Relaxed structures from a DFT study of the etch step (*Si)2(*SiCl)SiCl → the surface without it + SiCl2(g) (SiCl2 leaving, with its neighbour's Cl; doped with P; P in place of a subsurface Si, two bonds from the site) on Si(100)-(2×1), with one Cl on each dimer atom

They can include metastable forms, forms that only their symmetry keeps from distorting, and reference structures, such as a clean host or a free molecule. Many lattices were held, and may come from another functional. Learned potentials proposed many of the starting structures, and made any amorphous part.

A slab (8 Cl, 16 H, 1 P and 55 Si atoms, net moment 1 μB), relaxed in r2SCAN+rVV10 with the first 32 atoms held:
80
Lattice="10.8715 0 0 0 10.8715 0 0 0 27.5" pbc="T T F"
H 0.805 0.805 6.004
H 6.24 0.804 6
H 1.913 1.913 6.004
H 7.35 1.914 6
H 3.523 3.523 6.004
H 8.958 3.522 6
H 4.63 4.63 6.004
H 10.068 4.632 6
H 0.804 6.24 6
H 6.241 6.241 6.004
H 1.914 7.35 6
H 7.348 7.348 6.004
H 3.522 8.958 6
H 8.959 8.959 6.004
H 4.632 10.068 6
H 10.066 10.066 6.004
Si 0 0 6.927
Si 5.436 0 6.927
Si 2.718 2.718 6.927
Si 8.154 2.718 6.927
Si 0 5.436 6.927
Si 5.436 5.436 6.927
Si 2.718 8.154 6.927
Si 8.154 8.154 6.927
Si 4.077 1.359 8.286
Si 9.513 1.359 8.286
Si 1.359 4.077 8.286
Si 6.795 4.077 8.286
Si 4.077 6.795 8.286
Si 9.513 6.795 8.286
Si 1.359 9.513 8.286
Si 6.795 9.513 8.286
Si 8.139 0.011 9.639
Si 5.469 2.695 9.642
Si 10.852 2.743 9.638
Si 8.182 5.404 9.636
Si 0.027 8.123 9.645
Si 5.396 8.181 9.635
Si 2.73 10.857 9.636
Si 2.699 5.465 9.653
Si 1.366 1.374 10.921
Si 4.089 4.076 10.93
Si 6.795 6.798 10.896
Si 9.517 9.501 10.924
Si 6.796 1.344 11.06
Si 9.542 4.102 11.071
Si 1.353 6.787 11.091
Si 4.042 9.498 11.06
P 5.462 5.44 12.186
Si 0.018 10.864 12.247
Si 2.736 2.717 12.278
Si 8.159 8.127 12.254
Si 8.163 2.735 12.405
Si 5.411 10.849 12.423
Si 0.021 5.432 12.52
Si 2.714 8.13 12.484
Si 6.701 4.129 13.638
Si 9.576 1.325 13.677
Si 4.032 1.383 13.709
Si 4.159 6.651 13.693
Si 6.83 9.444 13.666
Si 1.456 4.002 13.77
Si 9.466 6.874 13.766
Si 1.273 9.551 13.77
Si 4.873 3.258 14.786
Si 2.222 0.489 14.933
Si 0.501 2.197 14.93
Si 7.635 5.921 14.876
Si 5.945 7.636 14.877
Si 8.571 10.447 14.855
Si 10.268 8.743 14.986
Si 3.151 5.002 15.074
Cl 1.823 6.843 15.542
Cl 7.913 0.2 16.705
Cl 8.018 5.276 16.788
Cl 5.366 8.08 16.793
Cl 2.743 0.033 16.869
Cl 10.853 2.679 16.859
Cl 10.398 8.505 17.024
Cl 3.32 4.693 17.143

A slab (8 Cl, 16 H, 1 P and 55 Si atoms, net moment 1 μB), relaxed in r2SCAN+rVV10 with the first 32 atoms held:
80
Lattice="10.8715 0 0 0 10.8715 0 0 0 27.5" pbc="T T F"
H 0.805 0.805 6.004
H 6.24 0.804 6
H 1.913 1.913 6.004
H 7.35 1.914 6
H 3.523 3.523 6.004
H 8.958 3.522 6
H 4.63 4.63 6.004
H 10.068 4.632 6
H 0.804 6.24 6
H 6.241 6.241 6.004
H 1.914 7.35 6
H 7.348 7.348 6.004
H 3.522 8.958 6
H 8.959 8.959 6.004
H 4.632 10.068 6
H 10.066 10.066 6.004
Si 0 0 6.927
Si 5.436 0 6.927
Si 2.718 2.718 6.927
Si 8.154 2.718 6.927
Si 0 5.436 6.927
Si 5.436 5.436 6.927
Si 2.718 8.154 6.927
Si 8.154 8.154 6.927
Si 4.077 1.359 8.286
Si 9.513 1.359 8.286
Si 1.359 4.077 8.286
Si 6.795 4.077 8.286
Si 4.077 6.795 8.286
Si 9.513 6.795 8.286
Si 1.359 9.513 8.286
Si 6.795 9.513 8.286
Si 8.133 0.015 9.634
Si 5.454 2.694 9.639
Si 10.863 2.734 9.646
Si 8.193 5.399 9.612
Si 2.697 5.471 9.645
Si 0.03 8.116 9.637
Si 5.386 8.201 9.646
Si 2.729 10.858 9.671
Si 6.821 6.807 10.842
Si 4.091 4.098 10.926
Si 9.522 9.501 10.9
Si 1.388 1.411 10.976
Si 6.765 1.329 11.053
Si 9.519 4.079 11.053
Si 1.357 6.784 11.089
Si 4.034 9.496 11.132
P 5.517 5.447 12.12
Si 8.133 8.158 12.222
Si 0.036 10.83 12.23
Si 8.137 2.708 12.384
Si 2.719 2.838 12.361
Si 5.355 0.063 12.497
Si 10.843 5.441 12.477
Si 2.76 8.02 12.544
Si 9.502 1.229 13.619
Si 6.694 4.137 13.598
Si 4.14 6.321 13.747
Si 9.467 6.91 13.713
Si 6.74 9.395 13.66
Si 4.077 1.635 13.827
Si 1.336 9.556 13.769
Si 1.29 4.041 13.86
Si 7.676 5.904 14.808
Si 5.903 7.51 14.835
Si 8.513 10.367 14.844
Si 2.245 0.56 14.916
Si 0.372 2.11 14.895
Si 4.779 3.698 14.97
Si 10.294 8.748 14.954
Si 1.506 5.189 15.951
Cl 2.423 7.057 16.005
Cl 7.886 0.1 16.711
Cl 8.087 5.226 16.71
Cl 10.538 2.426 16.81
Cl 5.528 8.015 16.797
Cl 2.677 0.063 16.875
Cl 10.429 8.365 16.978
Cl 2.418 4.193 17.487

A slab (6 Cl, 16 H, 1 P and 54 Si atoms, net moment 1 μB), relaxed in r2SCAN+rVV10 with the first 32 atoms held:
77
Lattice="10.8715 0 0 0 10.8715 0 0 0 27.5" pbc="T T F"
H 0.805 0.805 6.004
H 6.24 0.804 6
H 1.913 1.913 6.004
H 7.35 1.914 6
H 3.523 3.523 6.004
H 8.958 3.522 6
H 4.63 4.63 6.004
H 10.068 4.632 6
H 0.804 6.24 6
H 6.241 6.241 6.004
H 1.914 7.35 6
H 7.348 7.348 6.004
H 3.522 8.958 6
H 8.959 8.959 6.004
H 4.632 10.068 6
H 10.066 10.066 6.004
Si 0 0 6.927
Si 5.436 0 6.927
Si 2.718 2.718 6.927
Si 8.154 2.718 6.927
Si 0 5.436 6.927
Si 5.436 5.436 6.927
Si 2.718 8.154 6.927
Si 8.154 8.154 6.927
Si 4.077 1.359 8.286
Si 9.513 1.359 8.286
Si 1.359 4.077 8.286
Si 6.795 4.077 8.286
Si 4.077 6.795 8.286
Si 9.513 6.795 8.286
Si 1.359 9.513 8.286
Si 6.795 9.513 8.286
Si 8.136 0.017 9.638
Si 5.474 2.685 9.635
Si 10.855 2.736 9.642
Si 8.18 5.4 9.627
Si 2.694 5.476 9.638
Si 0.017 8.135 9.64
Si 5.392 8.195 9.646
Si 2.74 10.84 9.659
Si 1.378 1.379 10.931
Si 4.094 4.085 10.89
Si 6.799 6.801 10.874
Si 9.511 9.513 10.926
Si 6.791 1.335 11.071
Si 9.505 4.069 11.065
Si 1.351 6.803 11.072
Si 4.063 9.501 11.131
P 5.468 5.429 12.146
Si 8.122 8.159 12.246
Si 2.723 2.785 12.263
Si 0.024 10.865 12.251
Si 8.138 2.71 12.446
Si 10.852 5.444 12.446
Si 5.398 0.055 12.507
Si 2.759 8.043 12.52
Si 6.651 4.138 13.647
Si 9.564 1.283 13.722
Si 1.39 4.049 13.7
Si 4.081 6.342 13.74
Si 9.461 6.886 13.701
Si 6.779 9.413 13.725
Si 1.359 9.582 13.737
Si 4.085 1.63 13.775
Si 7.648 5.921 14.831
Si 5.853 7.518 14.841
Si 2.278 0.577 14.894
Si 0.509 2.233 14.919
Si 10.387 8.683 14.922
Si 8.615 10.339 14.918
Si 4.692 3.675 15.002
Cl 8.062 5.252 16.736
Cl 2.76 0.091 16.841
Cl 5.288 7.97 16.771
Cl 8.103 10.858 16.845
Cl 0.019 2.697 16.864
Cl 10.849 8.133 16.853
